When an O atom (bonded to 2 Ga and 1 Zn; 3.08 Å from the defect) at interstitial H (charge -1; as H on metal; nearest metals Ga at 1.5 Å, Zn at 2.0 Å, Ga at 3.0 Å, Ga at 3.3 Å and Ga at 3.3 Å) in non-crystalline Ga-Zn oxide of metal composition Ga:Zn = 5:1 is calculated with HSE06 on r2SCAN geometries (remark: such values missed their lab check; a learned potential made the glass; usually not the lowest form at this charge; includes a lasting rearrangement of the glass; the sign means little, as η is near 1), the ¹⁷O C_Q is -4.81 MHz. We ran r2SCAN with semicore states on an O atom (bonded to 1 Ga and 2 Zn at 1.81 to 1.97 Å) in non-crystalline Ga-Zn oxide of metal composition Ga:Zn = 1:1 (no defects, quench #3) (remark: such values missed their lab check; a learned potential made the glass; the sign means little, as η is near 1) and found that its ¹⁷O C_Q is 5.27 MHz. We ran HSE06 on r2SCAN geometries on an O atom (bonded to 2 In and 2 Ga; to 2 In and 1 Ga without the defect; 3.30 Å from the defect) at an O vacancy holding one H (charge -1; as H on metal; the missing O was bonded to 2 In and 1 Ga; nearest metals In at 1.9 Å, In at 2.1 Å, Ga at 2.4 Å, Ga at 3.3 Å and Ga at 3.4 Å) in amorphous In-Ga-Zn-O (In:Ga:Zn = 3:2:1) (remark: such values missed their lab check; a learned potential made the glass; it may ionize in a larger cell; metals trap two of the electrons, and in HSE06 such forms are almost never as stable as charge +1) and found that its ¹⁷O C_Q is -2.72 MHz. We ran r2SCAN with semicore states on an O atom (bonded to 3 In and 1 Zn at 2.06 to 2.21 Å) in non-crystalline In-Zn oxide of metal composition In:Zn = 5:1 (no defects, quench #5) (remark: such values missed their lab check; a learned potential made the glass) and found that its ¹⁷O C_Q is 2.74 MHz.